First-principles data

We ran ωB97M-V//r²SCAN+rVV10 on the ligand transfer F* + TiCl4 → Cl* + TiFCl3, which hands Cl to a top Al atom (originally bonded to 3 O and 3 F; already with 2 Cl in place of as many F) on fluorinated (0001)-oriented alpha-phase Al2O3, fluorine areal density 15.3×10¹⁴ cm⁻² (1.37 nm² surface cell) (remark: not checked against measurements; a state may be metastable) and found that its ΔE_r between separated reactants and separated products, surface in its lowest-lying structure found is 1.09 eV.
When a Cl atom (in Cl2Sb; bonded to Sb; one of 2 alike) of the adsorbed product of the step O-H* + SbCl3 → O-SbCl2* + HCl on (101)-oriented α-cristobalite SiO2 with a single-silanol surface concentration of 4.9 × 10¹⁴ cm⁻² (adsorbed at a surface density of 0.61 × 10¹⁴ per cm²) is calculated with PBEsol ΔSCF on r²SCAN+rVV10 geometries (remark: its lab check passed, but had no case like this; the product may have lower forms; less sure, as electrons probably drifted into a level that the hole pulls down), the Cl 2p3/2 core-level binding energy (CLBE, from the surface's pre-adsorption vacuum level, aligned to one measured peak) is 204.60 eV.
We ran r²SCAN+rVV10 on rescaled rev-vdW-DF2 geometries on Nb on one Si site 5.4 Å below the Si-terminated C49-TiSi2(021) surface (a < c < b setting) (remark: the same calculation in rev-vdW-DF2 missed its lab check on pure metals; the real surface would probably be partly covered by its own adatoms) and found that its substitution energy of Nb for Si relative to bulk Nb and bulk Si is 1.21 eV.
We ran PBE0-D3(BJ)/SMD//B3LYP-D4 with no outer waters and a literature proton hydration energy on the aqueous-phase deprotonation reaction [Pt(C3H4N2)(H2O)3]²⁺ → [Pt(C3H4N2)(OH)(H2O)2]⁺ + H⁺ (ligand, in any protonation state: pyrazole) (remark: the same calculation in ωB97M-V/SMD missed its lab check; the method's mean absolute error on like measurements is 4.1 log units) and found that its −log₁₀ K_a (T = 25 °C) is -1.0.
We ran binary-encounter-Bethe (BEB) theory on G0W0 levels//ωB97X-D3(BJ) on gaseous Mo(acac) (name: (acetylacetonato)molybdenum) (remark: not checked against measurements; a ground state's spin is unsure) and found that its peak electron-impact TICS is 22.9 Å² and its electron energy at the ionization cross section maximum is 74 eV.
When near-interface C interstitial in nitrided SiO2/4H-SiC on the polar faces (5.6 Å into the amorphous SiO2 from interface 1, the Si face, (0001), of 4H-SiC against nitrided SiO2, bonded to 1 O + 1 Si at charge +2, bonded to 1 O + 2 Si at charge -1) is calculated with HSE06 (remark: one site in one model; this method missed its lab check), the 17O isotropic hyperfine interaction at the main spin-bearing atom, charge state +1 is -31.5 MHz.
When the gas-phase dissociative electron attachment e⁻ + MgCp(NHtBu) → Mg(NHtBu) + Cp⁻ is calculated with r²SCAN-D4//ωB97X-D3(BJ) (remark: not checked against measurements), the 0 K thermochemical limit for the reaction is 1.75 eV.
When the gas-phase ligand exchange Ti(N(CH3)2)3Cp + Zn(C2H5)2 → Ti(N(CH3)2)2(C2H5)Cp + Zn(N(CH3)2)(C2H5) is calculated with ωB97X-D3(BJ), the d(Ti-N) for the reacting bond of reactant 1 is 1.91 Å, the Mayer bond index for the Ti-N bond that reacts in the first reactant is 1.00, the Hirshfeld charge of Ti in the first reactant is 0.44 e, the d(Zn–C) of the reacting bond in the second reactant is 1.96 Å, the Mayer bond order (MBO) of the reactive Zn–C bond in the second reactant is 0.97 and the charge on the zinc centre in the second reactant by Hirshfeld partitioning is 0.48 e.
We ran r²SCAN+rVV10 on the reaction SiH4 → SiH3* + H* (dissociative adsorption) on clean m-HfO2(-111) (1.31 nm² supercell) (remark: charges from the smooth valence density) and found that its q_Bader(reacting Hf) at the TS is 2.57 e, its q_Bader(reacting O) at the TS is -1.50 e, its q_Bader(reacting Si) at the TS is 2.76 e and its q_Bader(reacting H) at the TS is -0.53 e.
When monolayer SnSSe on monolayer HfSe2, S-Sn-Se from the bottom, in the stacking halfway between AbC AbC and AbC BcA (sites labeled bottom to top, uppercase for anions and lowercase for cations, strained to the same lattice parameter) is calculated with HSE06-D3(BJ) on r²SCAN+rVV10 geometries (remark: not checked against measurements), the ΔV (top vacuum − bottom vacuum) is 281.6 mV.
When an O atom (neighbours In at 2.03 Å (which has 5 O), In at 2.04 Å (5 O), In at 2.16 Å (6 O); 3.88 Å from the defect) at an O vacancy (charge 0; the missing O was bonded to 1 In and 2 Ga; nearest metals In at 1.4 Å, Ga at 1.8 Å, Ga at 2.3 Å, In at 3.5 Å and In at 3.5 Å) in amorphous In-Ga-Zn oxide (In:Ga:Zn = 3:1:1) is calculated with HSE06 ΔSCF on r²SCAN geometries (remark: not checked against measurements; a learned potential made the glass; it may ionize in a larger cell), the O 1s BE shift vs. mean O BE of the defect-free film is -0.63 eV.
We ran r2SCAN on an unsupported (110) film with a thickness of 4.8 nm, made of tetragonal copper dialuminide (#140) (45-layer slab, Al-terminated on both sides, outermost Al–Al interlayer spacing 1.35 Å before relaxation, transport along [001] at 300 K) (remark: not checked against measurements) and found that its width-normalized ballistic conductance is 52.4 G₀/nm, its Sharvin conductance per unit cross section G_Sh/A is 0.845 ×10¹⁵ S/m², its per-area ballistic conductance ratio (G/A)/(G/A)_bulk is 0.758 and its conductivity ratio σ/σ_bulk assuming equal, constant relaxation times is 0.630.
We ran harmonic transition-state theory on r²SCAN+rVV10//rev-vdW-DF2 on *CH3CH2CH3 → *CH3CH2CH2 + *H on Ni2Al3(10-11) (Al-terminated) (remark: the same calculation in rev-vdW-DF2 missed its lab check on barriers) and found that its log10 of the rate constant of the forward reaction in s⁻¹ at 200 °C is 1.0, its log10 of the rate constant of the forward reaction in s⁻¹ at 300 °C is 2.9, its log10 of the rate constant of the forward reaction in s⁻¹ at 400 °C is 4.2, its log10 of the reverse rate constant in s⁻¹ at 300 °C, per site at unit coverages is -1.4 and its log10 of the fraction of gas-phase collisions with the surface that lead to reaction at 300 °C is -9.4.
When Re on Ti's site in tetragonal SrTiO3 (I4/mcm) (net spin 2 μB at charge +1 and 3 μB at charge 0) is calculated with DD-r²SCAN (remark: depends on the cell's size; may include a distortion of the host itself), the mass-weighted atomic displacement between the relaxed +1 and 0 charge states is 1.61 amu^½ Å and the maximum atomic displacement between charge states +1 and 0 is 0.08 Å.
When S-substituted polar orthorhombic ZrO2 (Pca2_1) with S on 3.12% of the anion sites (mechanically free Zr32O62S2 cell, single-domain switching, spacer layers turning polar and polar layers nonpolar) is calculated with HSE06 on r²SCAN+rVV10 geometries, the calculated band gap (at the transition state) is 3.74 eV.
When a short-circuited metal-insulator-metal stack of Ir(110), monoclinic P21/c ZrO2(001) and Ir(110) (film of 8 cation layers held to the polar phase's cell, 2-fold axis a along the polar phase's long axis, face-centred cubic Ir in-plane strained to the film, abrupt, single domain) is calculated with HSE06 band edges on the r²SCAN+rVV10 line-up (remark: this method missed its lab check), the electron injection barrier (average of top and bottom contacts) is 1.80 eV and the hole barrier height averaged over both interfaces is 3.49 eV.